crystal; symmetry; case; functional; result
TaCo2Al3; P4/mmm; -; SevenNet-0 (machine-learned potential); lowest optical phonon at the zone centre (negative if imaginary) 83.72 cm⁻¹
Cs2Na2NiPdSe4; Pmm2; -; PET-OMat-S (machine-learned potential); lowest optical phonon at the zone centre (negative if imaginary) -45.99 cm⁻¹
Y3PdNiCuIn3; P-6; -; DFT (PBEsol); lowest optical phonon at the zone centre (negative if imaginary) 88.97 cm⁻¹
Ru3Pt2PdNi6; Pmm2; -; SevenNet-l3i5 (machine-learned potential); lowest optical phonon at the zone centre (negative if imaginary) 59.99 cm⁻¹
Pt5Ni4Au; P4/mmm; -; EAM (force field); lowest optical phonon at the zone centre (negative if imaginary) 34.23 cm⁻¹
HgTi2C; R-3m; -; PET-OMat-S (machine-learned potential); lowest optical phonon at the zone centre (negative if imaginary) 81.86 cm⁻¹
Sc2CuAl3; P3m1; -; hybrid DFT (HSE06); lowest optical phonon at the zone centre (negative if imaginary) 132.1 cm⁻¹
Mg2YTaO6; R3; -; DFT (PBEsol); "lowest optical phonon at the zone centre (negative if imaginary) 161.7 cm⁻¹; mean electronic relative permittivity 4.162; long-wavelength refractive index (mean over directions) 2.040; birefringence (extraordinary less ordinary index) -0.036"
AlBN2; P-4m2; +3% biaxial strain in the (110) plane, other dimensions held; DFT (PBEsol); "lowest optical phonon at the zone centre (negative if imaginary) 228.7 cm⁻¹; mean electronic relative permittivity 4.932; long-wavelength refractive index (mean over directions) 2.221"
ZnNiN; P4/mmm; -; DFT (PBEsol); lowest optical phonon at the zone centre (negative if imaginary) 62.87 cm⁻¹
La4Zn3; R-3; -; DFT (r2SCAN); lowest optical phonon at the zone centre (negative if imaginary) -55.26 cm⁻¹
PtTlSe; C2/m; -; PET-OMat-S (machine-learned potential); lowest optical phonon at the zone centre (negative if imaginary) 46.99 cm⁻¹
WAg12; Im-3; -; SevenNet-l3i5 (machine-learned potential); lowest optical phonon at the zone centre (negative if imaginary) 27.18 cm⁻¹
C36H22Br3N10; P-1; -; r2SCAN+D3(BJ); lowest optical phonon at the zone centre (negative if imaginary) 29.03 cm⁻¹
beta-InSe; P6_3/mmc; -1% uniaxial strain along [0001]; rVV10; lowest optical phonon at the zone centre (negative if imaginary) 17.87 cm⁻¹
Sn8GaN4; I4/m; -; MACE-MPA-0 (machine-learned potential); lowest optical phonon at the zone centre (negative if imaginary) -51.81 cm⁻¹
Mn14CrCo; P4/mmm; -; MEAM (force field); lowest optical phonon at the zone centre (negative if imaginary) 78.04 cm⁻¹
Fe3CoPt2; C2/m; -; EAM (force field); lowest optical phonon at the zone centre (negative if imaginary) 82.49 cm⁻¹
Hf3Ru4Al; R-3m; -; DFT (PBEsol); lowest optical phonon at the zone centre (negative if imaginary) 108.5 cm⁻¹
HfAg3; P4/nmm; -; PET-MAD-S 1.6 (machine-learned potential); lowest optical phonon at the zone centre (negative if imaginary) 44.60 cm⁻¹
Hf3Pt5; Pbam; -; hybrid DFT (HSE06); lowest optical phonon at the zone centre (negative if imaginary) 25.57 cm⁻¹
Zr2TiCN2; P3m1; -; PET-OMAD-S (machine-learned potential); lowest optical phonon at the zone centre (negative if imaginary) 147.7 cm⁻¹
FrCu3S2; P-3m1; -; DFT (r2SCAN); lowest optical phonon at the zone centre (negative if imaginary) 50.74 cm⁻¹
Sr3Fe2O4I2; I4/mmm; -; DFT (PBEsol); lowest optical phonon at the zone centre (negative if imaginary) 42.48 cm⁻¹
Cd3In; Pm-3m; +2.4% biaxial strain in the (001) plane, other dimensions held; DFT (PBEsol); lowest optical phonon at the zone centre (negative if imaginary) 51.48 cm⁻¹
Ti6IrNi; Pm-3; -; SevenNet-l3i5 (machine-learned potential); lowest optical phonon at the zone centre (negative if imaginary) 103.8 cm⁻¹
La2CuSi2; C2/m; -; PET-OMAD-S (machine-learned potential); lowest optical phonon at the zone centre (negative if imaginary) 82.60 cm⁻¹
YRuAu; Imma; -; PET-OMat-S (machine-learned potential); lowest optical phonon at the zone centre (negative if imaginary) 34.58 cm⁻¹
beta-brass (CuZn); Pm-3m; -1.5% biaxial strain in the (111) plane; PET-OMAD-S (machine-learned potential); lowest optical phonon at the zone centre (negative if imaginary) 200.0 cm⁻¹
K2ZnSnSe4; I-42m; -; DFT (PBEsol); "lowest optical phonon at the zone centre (negative if imaginary) 69.65 cm⁻¹; mean electronic relative permittivity 6.260; long-wavelength refractive index (mean over directions) 2.502"
Ag2Cu4Ni3Sn3; P3m1; -; PET-OMat-S (machine-learned potential); lowest optical phonon at the zone centre (negative if imaginary) 26.25 cm⁻¹
Cd4Mg3S6Se; R3m; -; PET-OMat-S+D3(BJ) (machine-learned potential); lowest optical phonon at the zone centre (negative if imaginary) 21.72 cm⁻¹